* Ni2AuIn4 (space group R-3m), (10-11) surface, 3.6 Å film: PBEsol (remark: doubtful) density of states within about 0.2 eV of the Fermi energy 0.483 states/eV per atom